According to r2SCAN+rVV10, Ba,Mo-codoped polar orthorhombic ZrO2 (Pca2₁) with 3.12% Ba and 3.12% Mo on the cation sites (stress-free, one quasi-random Zr30BaMoO64 cell, single domain, axis 1 the long one and 3 along the polarization as counted from fluorite) (remark: not checked against measurements) has an e33 piezoelectric coefficient of -2.23 C m⁻², an e31 piezoelectric coefficient of -3.01 C m⁻², an e32 piezoelectric coefficient of -2.17 C m⁻², an e15 piezoelectric coefficient of -0.34 C m⁻² and an e24 piezoelectric coefficient of 0.87 C m⁻².
According to LDA, C-substituted o-Hf0.5Zr0.5O2 (Pca2₁, polar) with C on 1.56% of anion sites and compensating vacancies on 1.56% of O sites (stress-free, one quasi-random Hf16Zr16CO62 cell, single domain, axis 1 the long one and 3 along the polarization as counted from fluorite) (remark: not checked against measurements) has an e33 piezoelectric coefficient of -1.21 C m⁻², an e31 piezoelectric coefficient of -0.88 C m⁻², an e32 piezoelectric coefficient of -1.24 C m⁻², an e15 piezoelectric coefficient of -0.07 C m⁻² and an e24 piezoelectric coefficient of 0.92 C m⁻².
According to r2SCAN, Ba,W-codoped polar orthorhombic ZrO2 (Pca2₁) with 3.12% Ba and 3.12% W on the cation sites (stress-free, one quasi-random Zr30BaWO64 cell, single domain, axis 1 the long one and 3 along the polarization as counted from fluorite) (remark: not checked against measurements) has an e33 piezoelectric coefficient of -2.28 C m⁻², an e31 piezoelectric coefficient of -3.73 C m⁻², an e32 piezoelectric coefficient of -2.30 C m⁻², an e15 piezoelectric coefficient of -0.48 C m⁻² and an e24 piezoelectric coefficient of 0.78 C m⁻².
At the PBEsol level, Mg,Nb-codoped polar orthorhombic HfO2 (Pca2₁) with 3.12% Mg and 6.25% Nb on the cation sites (stress-free, one quasi-random Hf29Nb2MgO64 cell, single domain, axis 1 the long one and 3 along the polarization as counted from fluorite) (remark: not checked against measurements) shows an e33 piezoelectric coefficient of -1.35 C m⁻², an e31 piezoelectric coefficient of -1.73 C m⁻², an e32 piezoelectric coefficient of -1.47 C m⁻², an e15 piezoelectric coefficient of -0.26 C m⁻² and an e24 piezoelectric coefficient of 0.70 C m⁻².
According to r2SCAN, polar orthorhombic (Pca21) ZrO2 with Y on 6.25% of the cation sites and V on 6.25% of the cation sites (stress-free, one quasi-random Zr28Y2V2O64 cell, single domain, axis 1 the long one and 3 along the polarization as counted from fluorite) (remark: not checked against measurements; the polar phase is strongly distorted; functionals disagree widely) has an e33 piezoelectric coefficient of -1.90 C m⁻².
At the r2SCAN level, Sr,Mo-codoped polar orthorhombic HfO2 (Pca2₁) with 6.25% Sr and 6.25% Mo on the cation sites (stress-free, one quasi-random Hf28Sr2Mo2O64 cell, single domain, axis 1 the long one and 3 along the polarization as counted from fluorite) (remark: not checked against measurements) shows an e33 piezoelectric coefficient of -1.90 C m⁻², an e31 piezoelectric coefficient of -3.28 C m⁻², an e32 piezoelectric coefficient of -2.04 C m⁻², an e15 piezoelectric coefficient of -0.42 C m⁻² and an e24 piezoelectric coefficient of 0.65 C m⁻².
At the PBEsol level, Y,V-codoped polar orthorhombic HfO2 (Pca2₁) with 6.25% Y and 6.25% V on the cation sites (stress-free, one quasi-random Hf28Y2V2O64 cell, single domain, axis 1 the long one and 3 along the polarization as counted from fluorite) (remark: not checked against measurements; functionals disagree widely) shows an e33 piezoelectric coefficient of -1.23 C m⁻².
At the r2SCAN level, wurtzite ZnO with Al on 4.17% of the cation sites and compensating vacancies on 2.08% of the cation sites (stress-free, one quasi-random Zn45Al2O48 cell, single domain) (remark: not checked against measurements) shows an e33 piezoelectric coefficient of 1.29 C m⁻², an e31 piezoelectric coefficient of -0.59 C m⁻², an e15 piezoelectric coefficient of -0.49 C m⁻² and a clamped-film piezoelectric coefficient e31,f of -1.23 C m⁻².
According to PBEsol, Nd-doped polar orthorhombic HfO2 (Pca2₁) with Nd on 6.25% of cation sites and charge-compensating vacancies on 1.56% of O sites ((001) film at 0% biaxial strain, one quasi-random Hf30Nd2O63 cell, single domain, axis 1 the long one and 3 along the polarization as counted from fluorite) (remark: not checked against measurements) has an e33 piezoelectric coefficient of -1.41 C m⁻², an e31 piezoelectric coefficient of -1.47 C m⁻², an e32 piezoelectric coefficient of -1.43 C m⁻², an e15 piezoelectric coefficient of -0.24 C m⁻² and an e24 piezoelectric coefficient of 0.64 C m⁻².